DFT results

r2SCAN+rVV10 predicts that the etch step (*Si)(*SiH)SiH2 → the surface without it + SiH2(g) (SiH2 leaving; once the site has reacted with 1 H2) on Si(110):H (1 H per top Si) (1.25 nm² supercell) has a ZPE correction to the reaction energy, separated products of -0.19 eV.
r2SCAN+rVV10 predicts that the ligand transfer F* + Ga(NMe2)3 → NMe2* + GaF(NMe2)2, which hands NMe2 to a top In atom (originally bonded to 3 O and 3 F) on fluorinated bixbyite In2O3(111), with 3.4 F per nm² (1.78 nm² cell) (remark: its electronic state is in doubt; the product has a lower form) has a ΔZPE of reaction (separated reactants → separated products) of 0.00 eV.
r2SCAN+rVV10 predicts that the reaction SiH4(g) → SiH3* + H* (dissociative adsorption) at two atoms of one trimer (bare As and bare As) on clean InAs(111)B-2×2 (1.92 nm² cell) (remark: other bonds change too) has a ZPE contribution to the overall reaction energy, from the separated reactants to the product of 0.03 eV.
r2SCAN+rVV10 predicts that the etch step ClF3(g) → ClF (on 1 Si) + 2 F (each on 1 Si) (ClF3 breaking its Cl-F bond) on bare β-Si3N4(0001) (1.50 nm² cell) (remark: the surface is metastable, as it has a lower form) has a ZPE(product) − ZPE(separated reactants) of 0.03 eV.
r2SCAN+rVV10 predicts that the etch step *AlF2 + HF(g) → *AlF2-F + H (on 1 O), where F is shared with Al (HF splitting its H-F bond; once the site has reacted with 2 HF) on clean α-Al2O3(0001) (surface unit cell of 1.37 nm²) has a ZPE(product) − ZPE(separated reactants) of 0.09 eV.
r2SCAN+rVV10 gives the reaction SiH2Cl* → SiH2* + Cl* (decomposition of an adsorbed fragment; the group's Cl moves to a surface Ge atom that is three or more bonds from its site, and its Si atom bonds to a surface Ge atom that is two bonds from its site) at the two atoms of one dimer (Ge-SiH2Cl and Ge-Cl) on otherwise bare Ge(001)-(2×1) strained +1.5% in plane (surface cell area 2.64 nm²) (remark: a state with two lone dangling bonds may have a lower, spin-polarized form) a zero-point vibrational contribution to the energy of reaction of -0.02 eV.
r2SCAN+rVV10 gives the reaction Y-O + H2 → Y-H + H-O of one molecule with one Y-O bond in amorphous Y2O3 (at one 2.29 Å bond picked for a low transition state, with the attacked Y bonded to 6 O, and the leaving O to 3 Y at angles of 104° and 151° to the bond) (remark: a learned potential made the glass; other bonds change too; the attacked bond doesn't fully break) a zero-point energy correction to the reaction energy (relative to the free gas and the empty glass) of 0.20 eV.
r2SCAN+rVV10 gives the reaction O-GaEt2* + OH → O-GaEt(OH)* + Et (ligand's substitution by a radical; following O-H* + GaEt3 → O-GaEt2* + C2H6; the grafted Ga is bonded to one O and one OH of the surface) on β-Ga2O3(010), hydroxylated, terminal OH 5.8 nm⁻², bridging OH 5.8 nm⁻² (surface cell area 1.37 nm²) a ΔZPE of reaction (separated reactants → separated products) of -0.02 eV.
r2SCAN+rVV10 gives the reaction Ti-O + H2 → Ti-H + H-O of one molecule with one Ti-O bond in a-SrTiO3 (at a single typical bond 1.99 Å long, where the attacked titanium has 5 Ti–O bonds and the leaving oxygen has 2 O–Ti and 2 O–Sr bonds, the reacting one at 86°, 97° and 101° to the others) (remark: a learned potential made the glass; other bonds change too; reducing the cations instead may be far more favourable) a zero-point energy correction to the reaction energy (relative to the free gas and the empty glass) of 0.22 eV.
r2SCAN+rVV10 gives the reaction O-H* + O-Sn(NMe2)3* → (O)2Sn(NMe2)2* + HNMe2 (later ligand exchange; following O-H* + Sn(NMe2)4 → O-Sn(NMe2)3* + HNMe2; the grafted Sn is bonded to one O of the surface) on α-cristobalite SiO2(101) with 4.9 single silanols per nm² (1.63 nm² cell) a ZPE correction to the reaction energy, to the separated products of 0.01 eV.
r2SCAN+rVV10 predicts that the etch step (*F)(*PH)GaF2 → the surface without it + GaF3(g) (GaF3 leaving; once the site has reacted with 3 HF) on clean GaP(110) surface (surface unit cell of 1.25 nm²) has a ZPE correction to ΔEr to the separated products of -0.04 eV.
r2SCAN+rVV10 predicts that the reaction Al-O + HBr → Al-Br + H-O of one molecule with one Al-O bond in a-Al3O3N (one bond picked for low TS energy, r = 1.95 Å, attacked Al coordination: 4 O + 1 N, leaving O coordination: 3 Al (109°, 138° to the bond)) (remark: a learned potential made the glass; other bonds change too; the molecule falls apart with no barrier) has a zero-point energy correction to the reaction energy (relative to the free gas and the empty glass) of 0.17 eV.
r2SCAN+rVV10 gives the etch step *TaF3 + *F → TaF4(g) (the Ta is an adatom, and takes F from the terrace) on Ta(110) with 3.3 F per nm² on its terrace (1.23 nm² cell) (remark: the initial surface has a lower form; the open-shell product is less sure) a ZPE correction to ΔEr to the separated products of -0.02 eV.
r2SCAN+rVV10 predicts that the reaction Te-O + HF → Te-F + H-O of one molecule with one Te-O bond in amorphous TeO2 (at one 2.13 Å bond picked for a low transition state, with the attacked Te bonded to 4 O, and the leaving O to 2 Te at an angle of 112° to the bond) (remark: a learned potential made the glass; the molecule splits at another bond first) has a zero-point energy correction to the reaction energy (relative to the free gas and the empty glass) of 0.10 eV.
r2SCAN+rVV10 predicts that the ligand transfer Cl* + Ga(CH3)3 → CH3* + GaCl(CH3)2, which hands CH3 to a top Ni atom (originally bonded to 5 Cl) on NiCl2(10-14) slab (surface unit cell of 1.44 nm²) (remark: its electronic state is in doubt; the product has a lower form) has a ΔZPE of reaction (separated reactants → separated products) of -0.01 eV.
r2SCAN+rVV10 predicts that the ligand transfer F* + Al(C2H5)3 → C2H5* + AlF(C2H5)2, which hands C2H5 to a top Zr atom (originally bonded to 6 F) on β-ZrF4(100) slab (surface unit cell of 1.54 nm²) (remark: the product has a lower form) has a ΔZPE of reaction (separated reactants → separated products) of -0.01 eV.
r2SCAN+rVV10 gives the reaction Al-O + HCl → Al-Cl + H-O of one molecule with one Al-O bond in amorphous HfAl2O5 (at one 1.8 Å bond picked for a low transition state and for a low product, with the attacked Al bonded to 4 O, and the leaving O to 3 Al at angles of 120° and 131° to the bond) (remark: a learned potential made the glass; other bonds change too; the molecule falls apart with no barrier; includes a lasting rearrangement of the glass) a zero-point energy correction to the reaction energy (relative to the free gas and the empty glass) of 0.17 eV.
r2SCAN+rVV10 predicts that the reaction Hf-N + HCl → Hf-Cl + H-N of one molecule with one Hf-N bond in a-Hf2Si2O5N2 (scission of a representative 2.41 Å bond, with 5 O and 3 N around the attacked hafnium and 2 Si and 2 Hf around the leaving nitrogen, whose other bonds lie 90°, 97° and 129° from it) (remark: a learned potential made the glass; other bonds change too; the molecule falls apart with no barrier; the attacked bond doesn't fully break) has a zero-point energy correction to the reaction energy (relative to the free gas and the empty glass) of 0.17 eV.
r2SCAN+rVV10 gives the reaction Ta-O + H2S → Ta-SH + H-O of one molecule with one Ta-O bond in a-Ta2O5 (one typical bond, r = 2.02 Å, θ(Ta–O–Ta) = 167°, nearest neighbors of attacked Ta: 6 O, of leaving O: 2 Ta) (remark: a learned potential made the glass; other bonds change too; the attacked bond doesn't fully break) a zero-point energy correction to the reaction energy (relative to the free gas and the empty glass) of 0.17 eV.
r2SCAN+rVV10 predicts that the ligand transfer F* + PCl3 → Cl* + PFCl2, which hands Cl to a top Li atom (originally bonded to 5 F) on LiF(100) slab (surface unit cell of 1.18 nm²) (remark: the product has a lower form) has a ΔZPE of reaction (separated reactants → separated products) of 0.04 eV.